First-principles data

With r2SCAN+rVV10, we obtain for the (001) facet of C4H4CdN4O6 in P21/c, #14 (terminated by O (out of CHO) over O, N (out of HN), O (out of HO) and O, from the bulk band edges) a conduction band minimum below the vacuum level of 5.46 eV.
Calculations on the (10-11) facet of thallium bismuth telluride TlBiTe2 in R-3m, #166 (terminated by half a plane of Tl over Te, from the bulk band edges) with HSE yield a conduction band minimum below the vacuum level of 4.00 eV.
Calculations on a vacancy of O next to a vacancy of Ti in rutile TiO2 in P42/mnm with r²SCAN (remark: sensitive to the host's soft mode) yield a metastable trap level E_t − E_v (2-/1-) of -0.23 eV.
With r²SCAN, we obtain for the (10-10) facet of BaO9Si4 in P321, #150 (terminated by 2 O over O, from the bulk band edges) a conduction band minimum below the vacuum level of 2.55 eV.
Calculations on a neutral O vacancy in silver chromium oxide Ag2Cr2O7 in P-1, #2 (site 2i at 0.39 0.44 0.67, O-rich) with r²SCAN yield an unrelaxed formation energy E_f of 3.61 eV and a ΔM_net of 2 μB.
With r2SCAN+rVV10, we obtain for the (001) facet of Cs3SbS4·H2O in P21/c, #14 (terminated by Cs over S, from the bulk band edges) a valence band maximum below the vacuum level of 4.62 eV.
Calculations on the (001) facet of silver magnesium nickel fluoride AgMgNiF6 in C2/c, #15 (terminated by half a plane of Ag over 3 F) with r2SCAN+U yield a surface energy of 0.67 J m⁻².
Calculations on the (100) facet of nickel cobalt chromium sulfide NiCoCr4S8 in F-43m, #216 (terminated by Cr2S4 over Co, Cr2S4 and Ni, from the bulk band edges) with r²SCAN yield a conduction band minimum below the vacuum level of 5.73 eV.